amorphous InGaZnO4 of low density (4.75 g/cm³), O atom (neighbours Zn at 1.92 Å (which has 3 O), Zn at 2.02 Å (4 O), Zn at 2.11 Å (4 O), In at 2.12 Å (5 O); 3.0 Å from the defect) at an O vacancy holding one H (charge +1; as H on metal; the missing O was bonded to 1 Ga and 2 Zn; nearest metals Ga at 1.8 Å, Zn at 2.1 Å, Zn at 2.8 Å, In at 3.1 Å and Ga at 3.7 Å) by r²SCAN (remark: such values missed their lab check; a learned potential made the glass) -> ¹⁷O quadrupole coupling C_Q (eQV_zz/h) -1.66 MHz, quadrupole asymmetry parameter η 0.68
dissociative electron attachment to gas-phase TaOCl yielding Cl⁻ and TaO by r2SCAN-D4//ωB97X-D3(BJ) (remark: not checked against measurements; a ground state's spin is unsure; lacks the spin-orbit correction) -> thermodynamic threshold (T = 0 K) 1.19 eV